Simulation summary

According to rev-vdW-DF2, Mo(NH)F* + H* → Mo(NH)* + HF* on the Mo/N-terminated β-Mo2N(001) surface has a r(Mo···F) of the scissile bond in the transition structure of 3.16 Å, a magnitude of the imaginary frequency at the transition state in the rigid-slab approximation of 93 cm^-1, a q_ads(TS), net Bader charge of -0.46 e and a zero-point energy correction to the forward activation energy of 0.07 eV.